DFT results

Crystal  System  Theory  Remark  Result
clean m-HfO2(-111)  S atom (in CH3S; bonded to C, and to 2 Hf of the surface; accepting an H bond from O) of reacted MeSH (split into CH3S (on Hf) and H (on O)), at a coverage of 0.76/nm²  HSE06 ΔSCF on r²SCAN+rVV10 geometries  its lab check passed, but had no case like this; other products may be lower  BE(S 2p3/2) relative to E_vac of the surface prior to adsorption (single-line experimental calibration) 166.80 eV
Ta(110) (clean surface)  S atom (in FS; bonded to F, and to 4 Ta of the surface) of reacted SF6 (split into FS (on Ta) and 5 × F (on Ta)), at a coverage of 0.81/nm²  PBEsol ΔSCF on r²SCAN+rVV10 geometries  its lab check passed, but had no case like this; other products may be lower  S 2p3/2 binding energy (referenced to the Fermi level, calibrated to one measured line) 163.27 eV
SiO2 on Si(001)  added S atom (bonded to 1 Si at 2.00 Å; 2.7 Å into the amorphous SiO2 from the interface) at a Si dangling bond (backed by three O) with added S (charge -1; 2.9 Å into the amorphous SiO2 from the interface) in a stack  r²SCAN ΔSCF on HSE06 geometries  atoms' shifts narrowly missed their lab check; one small model of the interface  S 2p3/2 peak position in binding energy (zero at the Si VBM, one-point experimental calibration) 159.37 eV
Ru(0001), with a quarter layer of O in hcp hollows (2×2)  S atom (bonded to 4 F, and to 2 Ru of the surface) of intact adsorbed SF4, coverage 0.99 per nm²  PBEsol ΔSCF on r²SCAN+rVV10 geometries  its lab check passed, but had no case like this; at best metastable, as a reacted form is lower; a bond of the surface opens  S 2p3/2 binding energy (referenced to the Fermi level, calibrated to one measured line) 166.55 eV